Calculated properties

formula, symmetry, case, method, remark, result
tetragonal CuMg2GaTe4, "I-42m, #121", -, r²SCAN+rVV10, -, shear modulus 18 GPa; Young's modulus 47 GPa
monoclinic InSn4Bi(010) slab, "C2/m, #12", -, r2SCAN meta-GGA, perhaps lowered by a distortion, surface energy 0.27 J/m2
monoclinic K2NdAs5O15, "Cc, #9", -, r2SCAN meta-GGA, 4f moments left out, net moment 0.00 μB/atom
cubic MgTi3N, "Pm-3m, #221", -, isotropic Eliashberg theory in r²SCAN, -, "superconducting temperature by isotropic Eliashberg theory in r2SCAN, with any correction for spin-orbit coupling 0.1 K"
KNa2ErI6, C2, -, r²SCAN+rVV10, -, static permittivity 6.1
orthorhombic Rb2Zn5As4, "Cmcm, #63", -, r2SCAN meta-GGA, -, lattice thermal conductivity in its best direction at 300 K by the Boltzmann equation in r2SCAN 1.64 W/(m K); rise in the lattice thermal conductivity in r2SCAN at 300 K with one isotope of each element 0.3 %
cubic perovskite rubidium zinc fluoride, "Pm-3m, #221", temperature: 300, r2SCAN meta-GGA, -, lattice thermal conductivity along c at 300 K by the Boltzmann equation in r2SCAN 3.63 W/(m K)
trigonal zinc thioaluminate, "P-3m1, #164", -, HSE06+D3, -, net moment 0.00 μB/atom
rhombohedral LaGaTe2, "R-3m, #166", -, "r²SCANh, of the electrons alone, at long wavelengths", -, birefringence 0.000; refractive index 3.059
tetragonal YTi2N3, "I4/mmm, #139", -, r2SCAN meta-GGA, -, density 5.55 g/cm³; energy above competing phases 214 meV/atom; states at Fermi level 0.42 per eV per atom
YAP (yttrium orthoaluminate), -, (100) surface plane, r2SCAN meta-GGA, -, surface energy 1.81 J/m2
orthorhombic CaIrIn4, "Pmma, #51", -, "the Boltzmann equation for a metal (r²SCAN, scaled by Ziman's formula, with PBEsol's spin-orbit correction)", -, "phonon-limited resistivity at 77 K by Ziman's formula in r2SCAN, with any correction for spin-orbit coupling 4.60 μΩ cm"